First-principles data

Q: What does LAK on r2SCAN geometries give for an O atom (bonded to 1 In and 2 Ga; 3.01 Å from the defect) at an O vacancy holding two H (charge +2; as one H on metal and a hydroxyl; the missing O was bonded to 3 In and 1 Zn; nearest metals In at 1.8 Å, Zn at 2.0 Å, In at 2.4 Å, In at 2.6 Å and Ga at 3.5 Å) in amorphous InGaZnO$_4$ (remark: such values missed their lab check; a learned potential made the glass; includes a lasting rearrangement of the glass)?
A: The quadrupole coupling C_Q of ¹⁷O is 5.05 MHz.